DFT results

gas-phase oxidative addition Rh(MeCp) + GeH4 → RhH(GeH3)(MeCp)
functional: ωB97X-D3(BJ)
remark: a species has a lower, rearranged form; a species has a lower isomer
r(Ge···H) in the product (cleaved bond): 2.39 Å
Ge–H Mayer bond order in the product (broken bond): 0.10
Rh-Ge distance in the product (new bond): 2.38 Å
MBO(Rh–Ge) for the new bond in the product: 0.91
Rh-H distance in the product (new bond): 1.57 Å
MBO(Rh–H) for the new bond in the product: 0.83